First-principles data

Task: estimate the r²SCAN result for triclinic Ga₃AlN₂Sb₂ in P1.
Answer: DOS within ~0.4 eV of E_F 0.158 states/eV per atom

Q: What does GGA-PBEsol give for a zirconium dopant on a scandium site (Zr(Sc)) in trigonal Sc₃RhGa₃Si₂ in P31m (1 in 9)?
A: The DOS within ~0.4 eV of E_F is 0.363 states/eV per atom.

Q: What does r²SCAN give for a neutral interstitial hydrogen atom (Hᵢ) in triclinic Ag₇Al in P1̄ (24-atom cell)?
A: The DOS within ~0.4 eV of E_F is 0.246 states/eV per atom.

Q: What does GGA-PBEsol give for a lanthanum dopant on an yttrium site (La(Y)) in tetragonal Y₂RuNi in P4/mmm (1 in 16)?
A: The DOS within ~0.4 eV of E_F is 0.474 states/eV per atom.

Q: What does r²SCAN give for a gallium dopant on a boron site (Ga(B)) in AlB2-type MgB₂ (1 in 48)?
A: The DOS within ~0.4 eV of E_F is 0.213 states/eV per atom.

Q: What does GGA-PBEsol give for a neutral interstitial helium atom (Heᵢ) in hexagonal Mg₅Zn₃ in P6₃/mcm (32-atom cell)?
A: The DOS within ~0.4 eV of E_F is 0.336 states/eV per atom.

Q: What does HSEsol give for Zn substituting for Ni in ScNi4Au in F-43m (6.25% Zn)?
A: The DOS within ~0.4 eV of E_F is 0.480 states/eV per atom.

Q: What does SG4 give for a phosphorus dopant on a selenium site (P(Se)) in cubic Sc₄As₃Se in Pm3̄m (1 in 4)?
A: The DOS within ~0.4 eV of E_F is 0.238 states/eV per atom.

Q: What does GGA-PBEsol give for Ag substituting for Rh (site 5 of 7) in RhCo in P3m1 (14.3% Ag)?
A: The DOS within ~0.4 eV of E_F is 1.223 states/eV per atom, the spin polarisation near the Fermi level is -17.06 %, the cell spin magnetic moment is 13.55 μ_B and the maximum spin magnetic moment on a single atom is 1.896 μ_B.

Task: estimate the HISS result for a neutral zinc-on-platinum antisite defect (Zn(Pt)) in orthorhombic RhPt₂Zn in Cmmm (32-atom cell).
Answer: DOS within ~0.4 eV of E_F 0.485 states/eV per atom

Task: estimate the HSE result for monoclinic La₈P₄S₃ in C2/m.
Answer: DOS within ~0.4 eV of E_F 0.406 states/eV per atom

Task: estimate the GFN1-xTB (tight binding) result for P substituting for C (site 1 of 3) in SnSi5C3Ge3 in Pmm2 (1 in 12).
Answer: DOS within ~0.4 eV of E_F 0.097 states/eV per atom

Task: estimate the GGA-PBEsol result for a nitrogen dopant on a carbon site (N(C)) (site 1 of 3) in monoclinic Zr₆C₅O in C2/m (1 in 20).
Answer: DOS within ~0.4 eV of E_F 0.231 states/eV per atom

Q: What does GGA-PBEsol give for P substituting for O in NaPt3O4 in Pm-3n (1 in 16)?
A: The DOS within ~0.4 eV of E_F is 0.293 states/eV per atom.

Task: estimate the r2SCAN+SOC result for an aluminum dopant on a tin site (Al(Sn)) in A15 Ta₃Sn (1 in 16).
Answer: DOS within ~0.4 eV of E_F 0.947 states/eV per atom

Q: What does r²SCAN give for a neutral Ru-on-La antisite in La2Ru3Co in R-3m (24-atom cell)?
A: The DOS within ~0.4 eV of E_F is 1.054 states/eV per atom, the spin polarisation near the Fermi level is -23.20 %, the cell spin magnetic moment is 9.374 μ_B and the maximum spin magnetic moment on a single atom is 1.644 μ_B.

Task: estimate the r2SCAN+rVV10 result for a neutral Co-on-Se antisite in shandite Co3Sn2Se2 in R-3m (28-atom cell).
Answer: DOS within ~0.4 eV of E_F 0.406 states/eV per atom, spin polarisation near the Fermi level -13.52 % and maximum spin magnetic moment on a single atom 2.038 μ_B

Task: estimate the r²SCAN result for triclinic Fe₂B₂O₅ in P1̄.
Answer: DOS within ~0.4 eV of E_F 0.124 states/eV per atom, spin polarisation near the Fermi level -100 % and maximum spin magnetic moment on a single atom 3.670 μ_B

Task: estimate the r²SCAN result for a calcium dopant on a lanthanum site (Ca(La)) (9-fold site) in monoclinic La₂Pt₂Ge₃ in P2₁/m (1 in 8).
Answer: DOS within ~0.4 eV of E_F 0.383 states/eV per atom

Task: estimate the HSE result for a neutral vacancy on the zirconium sublattice (V(Zr)) in hexagonal Zr₃PdNiCuAl₃ in P6̄ (27-atom cell).
Answer: DOS within ~0.4 eV of E_F 0.501 states/eV per atom

Task: estimate the LAK result for a lead dopant on an aluminum site (Pb(Al)) in cubic PdAl₂ in Fm3̄m (12.5% Pb) (remark: doubtful).
Answer: DOS within ~0.4 eV of E_F 0.378 states/eV per atom

Q: What does optB88-vdW give for Sb substituting for Se (site 2 of 4) in TiHf2TaSe8 in P2/m (1 in 16)?
A: The DOS within ~0.4 eV of E_F is 0.346 states/eV per atom.

Task: estimate the r2SCAN+rVV10 result for an aluminum dopant on a magnesium site (Al(Mg)) in tetragonal SrMg₂Rh₂ in I4/mmm (1 in 10).
Answer: DOS within ~0.4 eV of E_F 0.377 states/eV per atom

Task: estimate the r²SCAN result for tetragonal Li₂Ni₁₃Au₅ in I4̄ (far pair).
Answer: DOS within ~0.4 eV of E_F 0.944 states/eV per atom, spin polarisation near the Fermi level -67.17 %, cell spin magnetic moment 8.548 μ_B and maximum spin magnetic moment on a single atom 0.723 μ_B